Simulation summary

According to WC, Ti4NiAg in Cmmm has a theoretical band gap of 0.00 eV.
At the HSE level, Rh₁₀SnPb in C2/m, No. 12 (uniaxially strained by +1% along [100]) shows a theoretical band gap of 0.00 eV.
At the rev-vdW-DF2 level, Pb₂S₃ in R3̄m, No. 166 shows a theoretical band gap of 0.00 eV.
At the r²SCAN level, BaPtTe₆ in P1̄, No. 2 shows a theoretical band gap of 0.44 eV.
At the SCAN+rVV10 level, MgCdHgSeTe2 in P1 shows a theoretical band gap of 0.84 eV.
According to GFN1-xTB (tight binding), TiSi3C4 in P3m1 (at 2.5 GPa) has a theoretical band gap of 0.51 eV.
At the HSE level, SrPtCuZn in R3m (+0.8% uniaxial strain along [1-100]) shows a theoretical band gap of 0.00 eV.
According to LAK, CdCuTeF in P4/nmm has a theoretical band gap of 0.00 eV.
According to DD-PBE0, calcite-type SrCO₃ has a theoretical band gap of 8.59 eV.
According to PBEsol+DMFT, NaMnCl3 in R-3 (+3% biaxial strain in the (11-20) plane) has a theoretical band gap of 5.21 eV.
At the LDA level, ordered GeS₀.₂Se₀.₄Te₀.₄ in R3m, No. 160 (remark: doubtful: the gap is so narrow that the bands may be crossed or inverted) shows a theoretical band gap of 0.06 eV.
According to GGA-PBEsol, ordered PtSi₀.₅Ge₁.₅ in Pm, No. 6 has a theoretical band gap of 0.00 eV.